With DFT-r2SCAN, we obtain for Sc6TaSbO2 (space group Fm-3m) a density of 5.774 g/cm³, a mean distance to the nearest neighbour of 2.398 Å, a lattice constant a of 8.859 Å and a mean distance from the Sb site to its 12 nearest neighbours of 3.132 Å.
With DFT-PBEsol, we obtain for Pt2CuIn (space group I4/mmm) (remark: without LO-TO splitting) a highest zone-center phonon of 200 cm⁻¹.
Calculations on CaCuZnAl (space group R3m) with DFT-PBEsol yield a lowest optical phonon at the zone centre (negative if imaginary) of 117.7 cm⁻¹, a resistivity from phonons at 300 K (in the basal plane) of 9.304 μΩ cm, a resistivity from phonons at 300 K (along c) of 30.22 μΩ cm, an electron-phonon coupling constant λ of 0.378 and an electrons' mean free path at 300 K of 11.22 nm.
With vdW-DF-cx, we obtain for CoPtF6 (space group R-3) (at 3 GPa) a magnetic moment of 0.38 μB per atom.
Calculations on LiYS2 (space group R-3m) with WC yield a volume of 19.7 Å³ per atom.
With vdW-DF3-opt1, we obtain for Sc2RuCo (space group Fm-3m) a density of states within about 0.2 eV of the Fermi level of 0.571 states/eV per atom and a mean Fermi velocity of 5.609 10⁵ m/s.
With DFT-HSE06, we obtain for Na3LuBr6 (space group R3) (remark: without LO-TO splitting) a highest zone-center phonon of 169 cm⁻¹.
With DFT-PBEsol, we obtain for BaRu2C2 (space group I4/mmm) a volume of 16.0 Å³ per atom.
With TASK, we obtain for GaPOS3 (space group P1) an electron effective mass of 0.86 electron masses.
Calculations on Cs3NaMoWO8 (space group P3m1) (-1% biaxial strain in the (0001) plane) with r²SCAN+D3(BJ)-ATM yield a mean electronic relative permittivity of 2.755, a long-wavelength refractive index (mean over directions) of 1.660 and a birefringence (extraordinary less ordinary index) of 0.030.
With DFT (LDA), we obtain for Ba2OS (space group R-3m) a volume of 25.2 Å³ per atom.
Calculations on Mg6SSe5 (space group C2/m) with r²SCANh yield a computed band gap of 3.12 eV.